DFT results

r²SCAN gives an O atom (bonded to 1 In, 1 Ga and 1 Zn; 3.18 Å from the defect) at an O vacancy holding two H (charge 0; as two H on metals; the missing O was bonded to 2 In and 1 Ga; nearest metals Ga at 1.9 Å, In at 2.3 Å, In at 2.3 Å, In at 3.5 Å and Zn at 4.0 Å) in InGaZnO4 (amorphous, low density, 4.75 g/cm³) (remark: such values missed their lab check; a learned potential made the glass; the sign means little, as η is near 1) a ¹⁷O quadrupole coupling constant (C_Q) of -4.13 MHz and an electric field gradient asymmetry parameter of 0.92.
r²SCAN gives a fluorine atom occupying an oxygen lattice site complexed with a silicon vacancy defect (FO–VSi) in alpha-quartz silicon dioxide in No. 154 (charge -3, atom: Si with 1 F at 1.58 Å and 3 O at 1.61 to 1.63 Å, 1.6 Å from the defect) a Si Bader charge q (ground state) of 3.24 e and a Si Bader charge variation ΔQ with respect to the perfect lattice of 0.01 e.
PBEsol + Landauer transport predicts that hydrogen at the asymmetric Σ75 (3 -4 0)/(2 -11 10) grain boundary with 52.2° misorientation in body-centered cubic molybdenum (minimum-energy arrangement found, solute density 5.37 atoms nm⁻²) (remark: the same calculation in r2SCAN missed its lab check on pure metals' clean boundaries; a lower structure may exist) has a RA_doped − RA_clean of 0.062 fΩ m², a specific resistance of 0.969 fΩ m², a mean electron reflection probability for incidence from the (3 -4 0) grain of 54.4 %, a mean electron reflection probability for incidence from the (2 -11 10) grain of 53.7 % and an area-normalised Landauer conductance, G/A of 0.5583 ×10¹⁵ S/m².
PBEsol on HSE06 geometries predicts that Te on Si's site next to a vacancy of Si in diamond cubic Si in Fd-3m (charge +1, spin 1/2, about Cs symmetry, nucleus: Si with 4 Si at 2.36 Å, 3.81 Å from the atom with the most spin) has a net spin within the atom's Voronoi cell of 0.034 electrons.
RPBE//rev-vdW-DF2 gives adsorbed layer of Cl atoms on W(110) (simulation cell of 1.14 nm² in the surface plane) a mean energy of formation per adsorbate from Cl2(g) at 12.3 per nm² of -1.50 eV and a mean energy of formation per adsorbate from Cl2(g) at 14.1 per nm² of -1.05 eV.
PBEsol gives wurtzite AlN with Mg on 8.33% of the cation sites and Zr on 8.33% of the cation sites ((0001) film at -2% biaxial strain, one quasi-random Al40Mg4Zr4N48 cell, single domain) (remark: not checked against measurements) a piezoelectric tensor component e33 of 1.56 C m⁻², a piezoelectric tensor component e31 of -0.80 C m⁻², a piezoelectric tensor component e15 of -0.50 C m⁻² and a substrate-clamped piezoelectric coefficient (e31,f) of -1.35 C m⁻².
rev-vdW-DF2 gives the reaction HCO* → CH* + O* on Ru(10-11) a TS C···O distance (bond cleavage) of 1.90 Å, a rigid-slab imaginary frequency at the first-order saddle point, given as a positive number of 491 cm-1, a net Bader charge of the adsorbate at the transition state of -0.98 e and a zero-point energy contribution to the forward activation barrier of -0.04 eV.
B2GP-PLYP-D3(BJ)//ωB97X-D3(BJ) gives gaseous IrHCl2 (name: dichlorohydridoiridium) (remark: the singlet is spin-contaminated, so the true gap is probably about twice this) an electronic energy difference (singlet minus triplet) of 0.27 eV.